With r2SCAN+rVV10, we obtain for orthorhombic CdCs2EuSb2 (Pmc21) a G-modulus of 15.5 GPa and a Young's modulus of 38 GPa.
With r²SCAN, we obtain for monoclinic B2BaBe2O6 (C2/m) a formation energy from the elements of -2.9 eV atom⁻¹.
Calculations on monoclinic AgBr9 (C2) with HSE06 yield a theoretical VBM–CBM gap of 1.9 eV.
Calculations on rhombohedral AlH6O12U3 (R-3) with r²SCAN yield a mean atomic volume of 12 Å^3/atom.
Calculations on rhombohedral NiO6Sr2Ta (R-3) with r²SCAN yield a formation energy from the elements of -2.8 eV atom⁻¹.
Calculations on TiMnSn4 (P4/nbm) with r²SCAN yield a mean atomic volume of 22 Å^3/atom.
Calculations on hexagonal Pa2U (P63mc) with r²SCAN yield a mean atomic volume of 23 Å^3/atom.
Calculations on monoclinic BiFeO6Sr2 (P21/c) with r²SCAN yield a net magnetic moment μ of 0.0 μB per atom.
With PBE, we obtain for orthorhombic CuInS2 (Pna21) a theoretical VBM–CBM gap of 0.0 eV. Experiment gives CuInS2 (tetragonal, I-42d) a band gap of 1.5 eV (direct).
Calculations on orthorhombic Bi2O3 (Pbcn) with PBEsol yield a net magnetic moment μ of 0.0 μB per atom.
Calculations on tetragonal ClCrF2 (I41/amd) with r2SCAN+U yield a mean atomic volume of 19 Å^3/atom.
With r2SCAN+rVV10, we obtain for monoclinic AcAlCl6 (P21/m) a mean atomic volume of 32 Å^3/atom.
Calculations on Na3Ta6W8H15 (I4/mmm) with r²SCAN yield a mass density of 12.42 g/cm^3, a cohesive energy of the solid of 4.79 eV atom⁻¹ and an electronic DOS g(E_F) of 0.226 per eV per atom.
Calculations on a CsCl-type MgY(100) slab with r²SCAN yield a surface energy σ of 1.0 J/m2.
Calculations on tetragonal Co4LaSi4 (I4/m) with PBE yield a formation energy from the elements of -0.6 eV atom⁻¹.
Calculations on NaAl(SO4)2 (C2) with HSE06 yield a theoretical min. direct gap of 7.51 eV.
With r²SCAN, we obtain for orthorhombic AlCuTi (Cmcm) a mean atomic volume of 14 Å^3/atom.
Calculations on trigonal Li7SiZn (P3m1) with PBE yield a net magnetic moment μ of 0.0 μB per atom.
Calculations on TlSr2MnO5 (Ima2) (transition: Néel) with r2SCAN+U fit to orders, mean field yield a mean-field Néel temperature T_N from energy mapping of 300 K.
With r²SCAN, we obtain for BaMgTl (P63/mmc) a B_0 of 25 GPa.
With r2SCAN+U, we obtain for monoclinic F3Mn (C2/c) a mass density of 3.67 g/cm^3 and an energy relative to competing phases of -93 meV per atom. As measured, it has a density of 3.701 g/cm³ (monoclinic, VF3 type, powder, 291 K, X-ray diffraction).
With PBEsol, we obtain for tetragonal BaBeH4O4 (I4cm) (compare: mixture) a V_PBEsol of 9.68 Å^3/atom and an E_form at the PBEsol level of -1.808 eV atom⁻¹.
Calculations on RbVMoCl6 (P-6c2) with r2SCAN+U+rVV10 (remark: the magnetic order is undecided) yield a net magnetic moment μ of 0.0 μB per atom.
With r2SCAN+rVV10, we obtain for tetragonal As2Na2Zr (I41/acd) (no spin) a formation energy from the elements of -0.7 eV atom⁻¹.